Computed values

Q: What does HSE06-D3(BJ)//r2SCAN+rVV10 give for the reaction O-SiH2(NEt2)* + NH2 → O-SiH(NEt2)* + NH3 (hydrogen abstraction by a radical; following O-H* + SiH2(NEt2)2 → O-SiH2(NEt2)* + HNEt2; the grafted Si is bonded to one O of the surface) on α-cristobalite SiO2(101) at a hydroxyl coverage of 4.9 nm⁻² (one OH per silanol Si) (1.63 nm² supercell) (remark: not checked against measurements; depends by tenths of an eV on whether the radical is hydrogen-bonded; depends on whether the radical takes a hydrogen bond)?
A: The transition-state energy above the adsorbed reactants is 0.10 eV, the transition state energy ETS referenced to the non-interacting reactants is -0.29 eV, the reverse barrier height measured from the adsorbed product state is 1.08 eV and the largest energy rise from any state to any later state along the reaction coordinate, including product desorption is 0.55 eV.

Q: What does HSE06-D3(BJ)//r2SCAN+rVV10 give for the reaction H2S(g) → SH* + H* (dissociative adsorption; SH goes to the In atom and H to the P atom) at two bonded surface atoms (bare In and bare P) on clean InP(110) surface (1.47 nm² supercell) (remark: r2SCAN+rVV10 missed its lab check on barriers)?
A: The transition-state energy above the adsorbed reactants is 0.93 eV, the transition state energy ETS referenced to the non-interacting reactants is -0.04 eV and the energy barrier in the reverse direction is 1.22 eV.

Q: What does rev-vdW-DF2//r2SCAN+rVV10 give for the reaction SiH2Cl2(g) → SiH2Cl* + Cl* (dissociative adsorption) at the two atoms of one dimer (bare Ge and bare Ge) on otherwise H-terminated Ge(001)-(2×1) (2.56 nm² surface cell) (remark: r2SCAN+rVV10 missed its lab check on barriers)?
A: The transition-state energy relative to the adsorbed state is 0.46 eV, the relative energy of the transition state (zero = separated reactants) is 0.06 eV, the reverse barrier height Eb,rev is 1.33 eV and the overall energy barrier (largest rise from any state to a later one) is 0.46 eV.

Task: estimate the HSE06-D3(BJ)//r2SCAN+rVV10 result for the reaction NH2* + tBuCOOH → O2CtBu* + NH3 (tBuCOOH = pivalic acid) on amorphous Si3N4 with 4.3 NH2 and 4.3 NH per 100 Å² of surface (1.16 nm² supercell) (remark: r2SCAN+rVV10 missed its lab check on barriers; its edge-sharing tetrahedra may be unusually reactive; one patch of a glass that a learned potential made; the slab has a lower form).
Answer: ΔE‡ (from the adsorbed state) 0.84 eV and ΔETS (vs. separated reactants) -0.25 eV

Q: What does HSE06-D3(BJ)//r2SCAN+rVV10 with a ωB97M-V cluster correction give for the reaction AsH2C(CH3)3(g) → AsHC(CH3)3* + H* (dissociative adsorption) at the two atoms of the upper terrace's last dimer (bare Si and bare Si) on otherwise hydrogen-terminated Si(001) 2x1 surface with rebonded SB-type steps (4.73 nm² surface cell) (remark: r2SCAN+rVV10 missed its lab check on barriers)?
A: The transition-state energy relative to the adsorbed state is 0.76 eV, the relative energy of the transition state (zero = separated reactants) is -0.55 eV and the reverse barrier height Eb,rev is 2.19 eV.

Task: estimate the r2SCAN+rVV10 result for the etch step (*Ge)(*GeCl)(*Si)SiCl + HCl(g) → (*Ge)(*GeCl)SiCl2 + *SiH (HCl breaking the Si-Si back bond) on Si0.5Ge0.5(100) (2×1) reconstruction with one Cl on each atom of the dimers (1.22 nm² surface cell) (remark: this method missed its lab check on barriers; one random arrangement of the alloy).
Answer: ΔE‡ relative to the adsorbed state 1.63 eV, apparent activation barrier relative to the separated reactants 1.46 eV, transition-state energy relative to the final state, ETS − EFS 1.56 eV and overall barrier (largest rise from any state to a later one) 1.63 eV

Task: estimate the RPBE//r2SCAN+rVV10 result for the ligand transfer F* + HCl → Cl* + HF, which hands Cl to a top Al atom (originally bonded to 2 O and 2 F) on fluorinated α-Al2O3 (0001) surface with an F coverage of 10.2 nm⁻² (1.37 nm² surface cell) (remark: r2SCAN+rVV10 missed its lab check on barriers; no saddle was found; the starting site has a lower form).
Answer: ΔE‡ relative to the adsorbed state 0.10 eV and maximum energy climb along the path through desorption, from any state to a later one 0.46 eV

Q: What does rev-vdW-DF2//r2SCAN+rVV10 give for the reaction O-H* + Hf(OtBu)4 → O-Hf(OtBu)3* + tBuOH (Hf(OtBu)4 = tetrakis(tert-butoxo)hafnium) on a-HfO2 with a surface OH coverage of 6.7 per nm² (2.39 nm² supercell) (remark: r2SCAN+rVV10 missed its lab check on barriers; one patch of a glass that a learned potential made)?
A: The ΔE‡ (from the adsorbed state) is 0.34 eV and the ΔETS (vs. separated reactants) is -1.50 eV.

Q: What does optB88-vdW//r2SCAN+rVV10 give for the reaction TiI4 → TiI3* + I* on bare TiN(100) surface (1.16 nm² supercell) (remark: r2SCAN+rVV10 missed its lab check on barriers)?
A: The ΔE‡ (from the adsorbed state) is 0.71 eV and the ΔETS (vs. separated reactants) is -3.30 eV.